{"formula": "a-In–Ga–Zn–O with cation ratio In:Ga:Zn = 2:3:1", "case": "O atom (bonded to 2 In and 1 Ga; 2.70 Å from the defect) at an O vacancy with one H 5.5 Å away (charge +1; as H on metal; the missing O was bonded to 1 In and 2 Ga; the metals nearest to the vacant site are Ga at 1.8 Å, Ga at 2.1 Å, In at 2.3 Å, Ga at 2.8 Å and Ga at 3.3 Å)", "xc": "LAK on r²SCAN geometries", "remark": "such values missed their lab check; a learned potential made the glass", "electric quadrupole coupling constant C_Q of the O-17 nucleus [MHz]": 3.95}
{"formula": "amorphous gallium-zinc oxide (1:5 Ga:Zn)", "case": "O atom (bonded to 4 Zn; 2.77 Å from the defect) at an O vacancy holding one H (charge +1; as H on metal; the missing O was bonded to 4 Zn; nearest metals Zn at 1.9 Å, Zn at 2.0 Å, Zn at 2.0 Å, Zn at 2.4 Å and Zn at 3.1 Å)", "xc": "LAK on r²SCAN geometries", "remark": "such values missed their lab check; a learned potential made the glass", "electric quadrupole coupling constant C_Q of the O-17 nucleus [MHz]": -2.60}
{"formula": "amorphous gallium-zinc oxide (5:1 Ga:Zn)", "case": "O atom (bonded to 2 Ga and 1 Zn; 3.14 Å from the defect) at an O vacancy (charge +2; the missing O was bonded to 3 Ga; nearest metals Ga at 1.5 Å, Ga at 2.0 Å, Ga at 2.8 Å, Ga at 3.0 Å and Ga at 3.4 Å)", "xc": "r2SCAN meta-GGA", "remark": "such values missed their lab check; a learned potential made the glass", "electric quadrupole coupling constant C_Q of the O-17 nucleus [MHz]": 4.18, "quadrupolar asymmetry": 0.17}
{"formula": "amorphous indium-gallium oxide (2:1 In:Ga)", "case": "O atom (bonded to 2 In and 1 Ga at 1.93 to 2.16 Å), undefected host, quenched structure no. 5", "xc": "HSE06 on r²SCAN geometries", "remark": "such values missed their lab check; a learned potential made the glass", "electric quadrupole coupling constant C_Q of the O-17 nucleus [MHz]": 4.62}
{"formula": "amorphous gallium-zinc oxide (1:1 Ga:Zn)", "case": "O atom (bonded to 1 Ga and 3 Zn; 2.61 Å from the defect) at an O vacancy with one H 2.5 Å away (charge -1; as H on metal; the missing O was bonded to 1 Ga and 2 Zn; the metals nearest to the vacant site are Ga at 1.6 Å, Zn at 1.7 Å, Zn at 2.2 Å, Ga at 2.9 Å and Ga at 3.3 Å)", "xc": "LAK on r²SCAN geometries", "remark": "such values missed their lab check; a learned potential made the glass; metals trap two of the electrons", "electric quadrupole coupling constant C_Q of the O-17 nucleus [MHz]": 3.21}
{"formula": "amorphous In-Ga oxide (In:Ga = 3:1)", "case": "O atom (bonded to 2 In and 1 Ga at 1.88 to 2.11 Å), defect-free, quenched sample 6", "xc": "r2SCAN meta-GGA", "remark": "such values missed their lab check; a learned potential made the glass", "electric quadrupole coupling constant C_Q of the O-17 nucleus [MHz]": 4.29, "quadrupolar asymmetry": 0.36}
{"formula": "a-In–Ga–Zn–O with cation ratio In:Ga:Zn = 1:4:1", "case": "O atom (bonded to 2 In and 1 Ga; 3.22 Å from the defect) at an O vacancy with one H 2.6 Å away (charge -1; as H on metal; the missing O was bonded to 1 In and 2 Ga; the metals nearest to the vacant site are Ga at 1.4 Å, In at 1.9 Å, Ga at 2.1 Å, Zn at 3.1 Å and Ga at 3.4 Å)", "xc": "LAK on r²SCAN geometries", "remark": "such values missed their lab check; a learned potential made the glass; metals trap two of the electrons, and in HSE06 such forms are almost never as stable as charge +1", "electric quadrupole coupling constant C_Q of the O-17 nucleus [MHz]": 4.56}
{"formula": "amorphous In-Zn oxide (In:Zn = 5:1)", "case": "O atom (bonded to 4 In at 2.14 to 2.29 Å), defect-free, quenched sample 3", "xc": "r2SCAN meta-GGA", "remark": "such values missed their lab check; a learned potential made the glass", "electric quadrupole coupling constant C_Q of the O-17 nucleus [MHz]": 1.62, "quadrupolar asymmetry": 0.07}
{"formula": "amorphous In-Ga-Zn oxide (In:Ga:Zn = 3:2:1)", "case": "O atom (bonded to 1 In and 2 Ga; 3.80 Å from the defect) at an O vacancy (charge 0; the missing O was bonded to 2 In, 1 Ga and 1 Zn; nearest metals In at 1.7 Å, Ga at 1.8 Å, Zn at 2.2 Å, In at 2.4 Å and In at 3.4 Å)", "xc": "HSE06 on r²SCAN geometries", "remark": "such values missed their lab check; a learned potential made the glass; the sign means little, as η is near 1", "electric quadrupole coupling constant C_Q of the O-17 nucleus [MHz]": 4.23}
{"formula": "amorphous indium-gallium oxide (1:1 In:Ga)", "case": "O atom (bonded to 1 In and 2 Ga; to 1 In and 3 Ga without the defect; 3.75 Å from the defect) at an O vacancy holding two H (charge +2; as one H on metal and a hydroxyl; the missing O was bonded to 3 In and 1 Ga; nearest metals In at 2.0 Å, In at 2.2 Å, Ga at 2.4 Å, In at 2.8 Å and In at 3.8 Å)", "xc": "r2SCAN meta-GGA", "remark": "such values missed their lab check; a learned potential made the glass", "electric quadrupole coupling constant C_Q of the O-17 nucleus [MHz]": 4.49, "quadrupolar asymmetry": 0.52}
{"formula": "amorphous indium-gallium oxide (1:2 In:Ga)", "case": "O atom (bonded to 3 Ga; 3.06 Å from the defect) at an O vacancy with one H 2.3 Å away (charge -1; as H on metal; the missing O was bonded to 1 In and 3 Ga; the metals nearest to the vacant site are Ga at 1.6 Å, Ga at 1.7 Å, Ga at 2.3 Å, In at 2.7 Å and Ga at 3.3 Å)", "xc": "HSE06 on r²SCAN geometries", "remark": "such values missed their lab check; a learned potential made the glass; metals trap two of the electrons, and in HSE06 such forms are almost never as stable as charge +1", "electric quadrupole coupling constant C_Q of the O-17 nucleus [MHz]": 5.75}
{"formula": "amorphous In-Zn oxide (In:Zn = 2:1)", "case": "O atom (bonded to 2 In and 1 Zn; 3.30 Å from the defect) at an O vacancy holding one H (charge -1; as H on metal; the missing O was bonded to 3 In and 1 Zn; nearest metals In at 1.8 Å, In at 2.3 Å, Zn at 2.7 Å, In at 3.7 Å and In at 3.8 Å)", "xc": "r2SCAN meta-GGA", "remark": "such values missed their lab check; a learned potential made the glass; it may ionize in a larger cell; metals trap two of the electrons, and in HSE06 such forms are almost never as stable as charge +1", "electric quadrupole coupling constant C_Q of the O-17 nucleus [MHz]": 4.10, "quadrupolar asymmetry": 0.76}
{"formula": "InGaZnO4 quenched into the amorphous state at 3 K ps⁻¹", "case": "O atom (bonded to 1 In and 3 Zn; 3.67 Å from the defect) at an O vacancy (charge +2; the missing O was bonded to 2 Ga and 2 Zn; nearest metals Ga at 2.1 Å, Zn at 2.2 Å, Zn at 2.3 Å, Ga at 2.4 Å and In at 3.4 Å)", "xc": "HSE06 on r²SCAN geometries", "remark": "such values missed their lab check; a learned potential made the glass", "electric quadrupole coupling constant C_Q of the O-17 nucleus [MHz]": 1.26}
{"formula": "amorphous In-Ga-Zn oxide (In:Ga:Zn = 2:1:3)", "case": "O atom (bonded to 2 Ga and 2 Zn at 1.81 to 2.20 Å), defect-free, quenched sample 4", "xc": "HSE06 on r²SCAN geometries", "remark": "such values missed their lab check; a learned potential made the glass", "electric quadrupole coupling constant C_Q of the O-17 nucleus [MHz]": 3.86}
{"formula": "glassy In2O3", "case": "O atom (bonded to 3 In; 3.68 Å from the defect) at interstitial H (charge -1; as a hydroxyl; nearest metals In at 2.6 Å, In at 2.7 Å, In at 2.7 Å, In at 2.9 Å and In at 3.5 Å)", "xc": "HSE06 on r²SCAN geometries", "remark": "such values missed their lab check; a learned potential made the glass; it may ionize in a larger cell; metals trap two of the electrons, and in HSE06 such forms are almost never as stable as charge +1; includes a lasting rearrangement of the glass", "electric quadrupole coupling constant C_Q of the O-17 nucleus [MHz]": 5.37}
{"formula": "a-In–Ga–Zn–O with cation ratio In:Ga:Zn = 5:1:6", "case": "O atom (bonded to 2 In, 1 Ga and 1 Zn; 2.40 Å from the defect) at an O vacancy holding one H (charge -1; as H on metal; the missing O was bonded to 3 In and 1 Ga; nearest metals In at 2.2 Å, In at 2.6 Å, Ga at 2.7 Å, In at 2.8 Å and In at 3.3 Å)", "xc": "HSE06 on r²SCAN geometries", "remark": "such values missed their lab check; a learned potential made the glass; it may ionize in a larger cell; metals trap two of the electrons, and in HSE06 such forms are almost never as stable as charge +1", "electric quadrupole coupling constant C_Q of the O-17 nucleus [MHz]": -3.59}